Computed values

La2RhIn8 (P4/mmm), point defect Ag(In) (site 2 of 3), 12.5% Ag doping by rev-vdW-DF2 (remark: doubtful: the average over energy may be far from the value at the Fermi level itself, and can even change the other way) => near-Fermi-level density of states (DOS, window half-width ≈ 0.4 eV) 0.447 states/eV per atom
ordered In0.8Al0.2N (I-4m2), (100) face, d_slab = 6.9 Å by PBEsol (remark: doubtful: the cells may differ in a second way, such as a distortion that only some of them made, so their differences needn't come from the stated change) => CBM depth below vacuum 4.70 eV
CaTi2In2Ga2 (Imm2) by WC (remark: doubtful: it includes the strain energy of another functional's geometry) => mixing energy relative to CaTi2Ga4 and CaTi2In4 in the I4/mmm structure 31.42 meV atom⁻¹
Pb6S2SeTe3 (C2), neutral S vacancy (site 2 of 2), 36-atom cell, from the pure elements by LDA (remark: doubtful: it includes the strain energy of another functional's geometry) => energy of formation 2.40 eV